Calculated properties

At the mBEEF level, a neutral Cd-on-P antisite in CsRbCd2P2 (P-3m1) (24-atom cell) (remark: doubtful: the moment doesn't fit the electron count, so bands are partly filled on this k-mesh) shows a M$_{tot}$ per cell of 1.111 μB and a highest spin magnetic moment among all atomic sites of 0.071 μB.
According to PBEsol, a Ge-on-Ga substitution in orthorhombic Ga$_{2}$TaSbO$_{8}$ (Cmmm) (1/8 substitution) (remark: doubtful) has a M$_{tot}$ per cell of 0.183 μB and a highest spin magnetic moment among all atomic sites of 0.021 μB.
According to PBEsol, an Y-on-La substitution in rhombohedral La-Ru-Co compound La$_{2}$Ru$_{3}$Co (R$\bar{3}$m) (1/8 substitution) (remark: doubtful) has a M$_{tot}$ per cell of 2.78 μB.
At the AM05 level, a Co-on-Ru substitution in cubic Zr-Ru-Ir-Al compound ZrRuIrAl (F$\bar{4}$3m) (1/8 substitution) (remark: doubtful) shows a M$_{tot}$ per cell of 0.466 μB and a highest spin magnetic moment among all atomic sites of 0.482 μB.
At the r²SCAN level, an Y-on-Sr substitution in double perovskite Sr$_{2}$GdNbO$_{6}$ (12.5% Y substitution) shows a M$_{tot}$ per cell of 29 μB and a highest spin magnetic moment among all atomic sites of 6.917 μB.
At the r²SCAN level, a S-on-Cl substitution (next to 1 Mn) in tetragonal francium manganese chloride Fr$_{2}$MnCl$_{4}$ (I4/mmm) (1/16 substitution) shows a M$_{tot}$ per cell of 1 μB and a highest spin magnetic moment among all atomic sites of 4.527 μB.
At the r²SCAN level, a neutral S-on-Hg antisite in HgZn2S2Te (P3m1) (24-atom cell) (remark: doubtful: the moment doesn't fit the electron count, so bands are partly filled on this k-mesh) shows a M$_{tot}$ per cell of 0.747 μB and a highest spin magnetic moment among all atomic sites of 0.220 μB.
According to r2SCAN+D3(BJ), a neutral Te vacancy (site 3 of 5) in TiPt4Se5Te5 (P3m1) (45-atom cell) (remark: doubtful) has a M$_{tot}$ per cell of 0.609 μB.
According to vdW-DF2, Mn substituting for Hf in cubic Hf3N4 (I-43d) (1 in 12) has a M$_{tot}$ per cell of 3.074 μB and a highest spin magnetic moment among all atomic sites of 3.150 μB.
According to r2SCAN+D4, neutral antisite Cu on the In sublattice in orthorhombic copper indium aluminum oxide Cu$_{2}$InAlO$_{4}$ (Pmma) (32 atoms per supercell) has a M$_{tot}$ per cell of 2 μB and a highest spin magnetic moment among all atomic sites of 0.776 μB.
According to r²SCAN, a Si-on-P substitution (site 2 of 5) in monoclinic In$_{6}$P$_{5}$As (Pm) (1/10 substitution) (remark: doubtful) has a M$_{tot}$ per cell of 0.331 μB and a highest spin magnetic moment among all atomic sites of 0.067 μB.
At the HSE06 level, P substituting for Te (site 1 of 2) in W3Se2Te4 (P-6m2) (1 in 16) (remark: doubtful) shows a M$_{tot}$ per cell of 0.500 μB and a highest spin magnetic moment among all atomic sites of 0.098 μB.